First-principles data

Compound & Case & Theory & Remark & Result \\
\hline
Al(CH3)2(ads) on θ-CuAl2(001) (Al-term., 10.9 N/nm² preadsorbed) & A = 1.46 nm² & rev-vdW-DF2 & the surface itself rearranges; may include a further rebuilding of the surface & d_min(Al_ads-Al_surf) 2.65 Å; maximum Al–C bond distance in the adsorbate 1.99 Å; d(C–H) in the adsorbate 1.10 Å \\
Al(C2H5)2(MeCp) adsorbed on Al/Sc-terminated Al3Sc(111) & - & rev-vdW-DF2 & - & d_min(Al_ads-Al_surf) 2.82 Å; shortest Al–Sc bond length between adsorbate and surface 2.99 Å; shortest C–Sc bond length between adsorbate and surface 2.50 Å; shortest H–Sc bond length between adsorbate and surface 2.19 Å; maximum Al–C bond distance in the adsorbate 2.27 Å; r_max(C–C), adsorbate-internal bonds 1.54 Å \\
Al(C2H5)3 adsorbed on Al-terminated RuAl(100) precovered with 15.8 O per nm² & A = 1.07 nm² & rev-vdW-DF2 & the surface itself rearranges; an adsorbed state may be short-lived; it may split as it lands; may include a further rebuilding of the surface & d_min(Al_ads-Al_surf) 2.73 Å; shortest C–Al bond length between adsorbate and surface 2.18 Å; maximum Al–C bond distance in the adsorbate 2.22 Å; r_max(C–C), adsorbate-internal bonds 1.57 Å \\
Al(C2H5)2F adsorbed on Al-terminated Al3Ta(110) & - & rev-vdW-DF2 & - & d_min(Al_ads-Al_surf) 2.62 Å; shortest Al–Ta bond length between adsorbate and surface 2.82 Å; shortest C–Al bond length between adsorbate and surface 2.19 Å; shortest F–Al bond length between adsorbate and surface 1.88 Å; maximum Al–C bond distance in the adsorbate 2.26 Å; C–C bond length in the adsorbate 1.53 Å \\